First-principles data

PBEsol run on α-cristobalite SiO₂(101) slab bearing 4.9 single silanols (≡Si-OH) per square nanometer of surface, band of the skeletal bend at CH bonded to two C and Hf (the lower in wavenumber of 2 such; 4 modes per cell) at the reacting site after the step O-Hf(C5H5)2Cl* + H2O → O-Hf(C5H5)2(OH)* + HCl (earlier: HfCp2Cl2 binds at O-H and loses Cl as HCl), cell covering 1.6 square nanometres (remark: such values missed their lab check in r2SCAN+rVV10; another conformer than in r2SCAN+rVV10; the product may have lower forms) finished: intensity-weighted band center in the harmonic approximation = 616 cm-1